{"compound": "monoclinic Pd4BiSb", "space_group": "C2/m", "method": "r²SCAN", "volume-normalized absorption cross section of a small nanosphere in water (400–700 nm) [μm²/μm³]": 18, "volume-normalized absorption cross section of a small nanosphere in water (700–1350 nm) [μm²/μm³]": 5.7}
{"compound": "tetragonal Ni2PtZn", "space_group": "I4/mmm", "method": "r²SCAN", "volume-normalized absorption cross section of a small nanosphere in water (400–700 nm) [μm²/μm³]": 17, "volume-normalized absorption cross section of a small nanosphere in water (700–1350 nm) [μm²/μm³]": 3.6}